Simulation summary

- AuCu4Al5 intermetallic [#8], (010) face, 8.2 Å film: r2SCAN (remark: doubtful) average DOS within approximately ±0.2 eV of the Fermi level 0.359 states/eV per atom
- AuCu2 intermetallic [#164]: PBE average DOS within approximately ±0.2 eV of the Fermi level 0.298 states/eV per atom, average electron speed at the Fermi level 10.65 10⁵ m/s
- WMo2 intermetallic [#69]: r2SCAN average DOS within approximately ±0.2 eV of the Fermi level 0.512 states/eV per atom, average electron speed at the Fermi level 7.774 10⁵ m/s
- ordered Mg0.5Zn0.5O, slab cut parallel to the (001) plane, about 9 Å thick ({100} on the underlying cubic axes), with Cu for the outermost Zn: PBE average DOS within approximately ±0.2 eV of the Fermi level 0.283 states/eV per atom
- ordered Hf0.5Ti0.5Si(010) surface [#26], 10.3 Å film: PBE average DOS within approximately ±0.2 eV of the Fermi level 0.705 states/eV per atom
- Hf2Cd intermetallic [#139], (001) face, 20.6 Å film: r2SCAN+rVV10 average DOS within approximately ±0.2 eV of the Fermi level 0.940 states/eV per atom
- C40 VSi2(0001) surface, 10.6 Å film: PBEsol average DOS within approximately ±0.2 eV of the Fermi level 0.637 states/eV per atom, spin polarisation near the Fermi level -6.33 %, largest atomic spin magnetic moment 1.094 μB
- dhcp Ag: PBEsol average DOS within approximately ±0.2 eV of the Fermi level 0.273 states/eV per atom, average electron speed at the Fermi level 13.53 10⁵ m/s